Calculated properties

- magnesium nitride in R-3c: TASK computed direct–fundamental bandgap difference (TASK) 0.00 eV